the aqueous equilibrium [CeF(H2O)7]³⁺ + F⁻ ⇌ [CeF2(H2O)6]²⁺ + H2O by r²SCAN-D4/SMD//B3LYP-D4 with no outer waters (remark: the same calculation in ωB97M-V/SMD missed its lab check; the method's mean absolute error on like measurements is 8.8 log units) → log10 of the binding constant at 25 °C 28.3
the aqueous equilibrium [Cd(H2O)7]²⁺ + SO4²⁻ ⇌ [Cd(SO4)(H2O)5] + 2 H2O, ligand, in any protonation state: sulfate by r²SCAN-D4/SMD//B3LYP-D4 with 12 explicit outer waters (remark: the same calculation in ωB97M-V/SMD missed its lab check; the method's mean absolute error on like measurements is 1.9 log units) → log10 of the binding constant at 25 °C 4.7
aqueous-phase ligand exchange between [HfCl4(H2O)2] and Cl⁻ yielding [HfCl5(H2O)]⁻ + H2O by ωB97M-V/SMD//B3LYP-D4 with 12 explicit outer waters (remark: this method missed its lab check; the method's mean absolute error on like measurements is 1.8 log units) → log10 of the binding constant at 25 °C -4.0, standard Gibbs energy of reaction at 25 °C 22.7 kJ/mol
aqueous-phase ligand exchange [Cu(H2O)4]⁺ + CO3²⁻ → [Cu(CO3)(H2O)]⁻ + 3 H2O, ligand, in any protonation state: carbonate by ωB97M-V/SMD//B3LYP-D4 with 12 explicit outer waters (remark: this method missed its lab check; the method's mean absolute error on like measurements is 1.8 log units) → log10 of the binding constant at 25 °C 5.2, standard Gibbs energy of reaction at 25 °C -29.5 kJ/mol
aqueous equilibrium [In(H2O)6]³⁺ + C6H4N3⁻ ⇌ [In(C6H4N3)(H2O)6]²⁺, ligand, in any protonation state: benzotriazole by ωB97M-V/C-PCM//B3LYP-D4 with no outer waters (remark: the same calculation in ωB97M-V/SMD missed its lab check) → log10 of the binding constant at 25 °C 17.0
the aqueous equilibrium [Ru(H2O)6]³⁺ + CH4N2S ⇌ [Ru(CH4N2S)(H2O)5]³⁺ + H2O, ligand, in any protonation state: thiourea by PBE0-D3(BJ)/SMD//B3LYP-D4 with no outer waters (remark: the same calculation in ωB97M-V/SMD missed its lab check; the method's mean absolute error on like measurements is 8.8 log units) → log10 of the binding constant at 25 °C 11.8
reaction [Ru(H2O)6]³⁺ + C2O4²⁻ ⇌ [Ru(C2O4)(H2O)4]⁺ + 2 H2O in aqueous solution, ligand, in any protonation state: oxalate by PBE0-D3(BJ)/SMD//B3LYP-D4 with 12 explicit outer waters (remark: the same calculation in ωB97M-V/SMD missed its lab check; the method's mean absolute error on like measurements is 2.2 log units) → log10 of the binding constant at 25 °C 13.9
C2H3O3⁻ binding to [Fe(H2O)6]³⁺ in water to give [Fe(C2H3O3)(H2O)4]²⁺ with release of 2 H2O, ligand, in any protonation state: glycolate by PBE0-D3(BJ)/SMD//B3LYP-D4 with 12 explicit outer waters (remark: the same calculation in ωB97M-V/SMD missed its lab check; the method's mean absolute error on like measurements is 2.2 log units) → log10 of the binding constant at 25 °C 6.0
formation of [Ag(NH3)(H2O)3]⁺ from [Ag(H2O)5]⁺ and NH3 in water with loss of 2 H2O by r²SCAN-D4/SMD//B3LYP-D4 with no outer waters (remark: the same calculation in ωB97M-V/SMD missed its lab check; the method's mean absolute error on like measurements is 8.8 log units; a structure keeps a stray imaginary mode) → log10 of the binding constant at 25 °C 7.4
reaction [Sc(H2O)7]³⁺ + C2O4²⁻ ⇌ [Sc(C2O4)(H2O)5]⁺ + 2 H2O in aqueous solution, ligand, in any protonation state: oxalate by ωB97M-V/SMD//B3LYP-D4 with no outer waters (remark: this method missed its lab check; the method's mean absolute error on like measurements is 8.1 log units) → log10 of the binding constant at 25 °C 21.8, standard Gibbs energy of reaction at 25 °C -124.5 kJ/mol
substitution of H2O in [Ni(H2O)6]²⁺ by Cl⁻ to give [NiCl(H2O)5]⁺ in water by r²SCAN-D4/SMD//B3LYP-D4 with 12 explicit outer waters (remark: the same calculation in ωB97M-V/SMD missed its lab check; the method's mean absolute error on like measurements is 1.9 log units) → log10 of the binding constant at 25 °C -0.2
aqueous complex formation ([Pd(H2O)4]^2+ + CH2N5^- = [Pd(CH3N5)(OH)(H2O)2]^+ + H2O), ligand, in any protonation state: 5-aminotetrazolate by DLPNO-CCSD(T)/CBS//B3LYP-D4 plus ωB97M-V/SMD solvation with no outer waters (remark: the same calculation in ωB97M-V/SMD missed its lab check; the method's mean absolute error on like measurements is 9.5 log units) → log10 of the binding constant at 25 °C 18.5
the aqueous equilibrium [In(H2O)6]³⁺ + C2H2N3⁻ ⇌ [In(C2H3N3)(OH)(H2O)4]²⁺ + H2O, ligand, in any protonation state: 1,2,3-triazole by ωB97M-V/SMD//B3LYP-D4 with 12 explicit outer waters (remark: this method missed its lab check; the method's mean absolute error on like measurements is 1.8 log units) → log10 of the binding constant at 25 °C 8.4, standard Gibbs energy of reaction at 25 °C -47.8 kJ/mol
ligand substitution [Au(H2O)2]⁺ + C6H4N3⁻ → [Au(C6H4N3)(H2O)] + H2O in aqueous solution, ligand, in any protonation state: benzotriazole by ωB97M-V/SMD//B3LYP-D4 with 12 explicit outer waters plus a DLPNO-CCSD(T) correction found without them (remark: the same calculation in ωB97M-V/SMD missed its lab check; the method's mean absolute error on like measurements is 2.3 log units) → log10 of the binding constant at 25 °C 15.5
the aqueous equilibrium [InF5(H2O)]²⁻ + F⁻ ⇌ [InF6]³⁻ + H2O by ωB97M-V/SMD//B3LYP-D4 with 12 explicit outer waters (remark: this method missed its lab check; the method's mean absolute error on like measurements is 1.8 log units) → log10 of the binding constant at 25 °C -2.4, standard Gibbs energy of reaction at 25 °C 13.9 kJ/mol
[Pb(H2O)6]²⁺ + HO2⁻ = [Pb(HO2)(H2O)4]⁺ + 2 H2O (aqueous), ligand, in any protonation state: peroxide by DLPNO-CCSD(T)/CBS//B3LYP-D4 plus ωB97M-V/SMD solvation with no outer waters (remark: the same calculation in ωB97M-V/SMD missed its lab check; the method's mean absolute error on like measurements is 9.5 log units) → log10 of the binding constant at 25 °C 13.8